DFT results

The (3 3 -1) surface of Ir (Fm-3m) (unreconstructed, vicinal to (110)) was studied in r2SCAN+rVV10 on rescaled PBEsol geometries (remark: not checked against measurements), where its surface energy equals 3.34 J/m².

a SiHI2 adsorbate on Si-terminated Mo3Si(110) bearing 17.7 Mo atoms nm⁻² (1.35 nm² cell) was studied in rev-vdW-DF2 (remark: an adsorbed state may be short-lived), where its shortest bond from adsorbate I to surface Mo equals 2.82 Å, its shortest bond from adsorbate Si to surface Mo equals 2.50 Å, its I-Si bond length within the adsorbate equals 2.65 Å and its Si-H bond length within the adsorbate equals 1.50 Å.

Within PBEsol (partly with r2SCAN force constants) + T-matrix and Boltzmann transport, Si in an interstitial position in AlSb (aluminium antimonide) (charge +2, no free-carrier scattering, 1e20 defects/cm³) (remark: the same calculation in r2SCAN missed its lab check on dopants that give free carriers; the defect's scattering is probably a little low) is found to have a lattice thermal conductivity at 300 K (free paths limited by boundaries to 20 nm) of 3.46 W/(m K), a lattice thermal conductivity at 300 K (free paths limited by boundaries to 100 nm) of 6.70 W/(m K) and a lattice thermal conductivity at 300 K (free paths limited by boundaries to 1000 nm) of 13.2 W/(m K).

N on O's site in cubic Sc2O3 (Ia-3) (charge -1, C1 symmetry) was studied in HSE06 at r2SCAN's lattice, where its mean distance from N to 4 Sc neighbours (for the defect's N) equals 2.065 Å.

A Ga atom (bonded to 4 O; 3.81 Å from the defect) at an O vacancy with one H 2.2 Å away (charge -1; as H on metal; the missing O was bonded to 2 In and 1 Zn; the metals nearest to the vacant site are Zn at 1.7 Å, In at 2.0 Å, In at 2.4 Å, Zn at 2.9 Å and Ga at 3.5 Å) in amorphous multicomponent oxide with In, Ga and Zn cations in a mole ratio of 2:1:2 was studied in r²SCAN (remark: such values missed their lab check; a learned potential made the glass; metals trap two of the electrons, and in HSE06 such forms are almost never as stable as charge +1), where its quadrupole coupling C_Q of ⁷¹Ga equals -13.7 MHz and its field-gradient asymmetry η equals 0.80.

the reaction Al(CH3)2Cl* → Al(CH3)2* + Cl* on Al/Ni-terminated NiAl(110) precovered with 7.5 CH3 per nm² (0.94 nm² cell) was studied in r2SCAN+rVV10//rev-vdW-DF2 (remark: the same calculation in rev-vdW-DF2 missed its lab check on clean surfaces' barriers; the layer has a lower arrangement that the search missed; the barrier may be far too high, as the path may not begin at the reactant's lowest pose; the layer rearranges into a higher form than its reference, and a lower one may exist; any barrier to entering the layer is left out), where its energy of the transition state relative to the gas-phase reactant equals 0.19 eV.

the gas-phase dissociative electron attachment e⁻ + MgCp(OtBu) → MgCp⁻ + OtBu was studied in B2GP-PLYP-D3(BJ)//ωB97X-D3(BJ) (remark: not checked against measurements), where its thermochemical threshold energy at 0 K equals 3.28 eV.

the reaction Ru(Me-amd)2(CO)2* → Ru(Me-amd)2(CO)* + CO* on Ru(10-15) precovered with 5.9 CO per nm² (1.69 nm² cell, Me-amd: N,N'-dimethylacetamidinate) was studied in harmonic transition-state theory on optB88-vdW//rev-vdW-DF2 (remark: the same calculation in rev-vdW-DF2 missed its lab check on clean surfaces' barriers; the saddle has no imaginary mode on a rigid slab; any barrier to entering the layer is left out; may be too fast, as any rise to the separated fragments isn't counted), where its log10 of the reaction probability per collision from the gas (300 °C, if the layer doesn't block it) equals 0.0.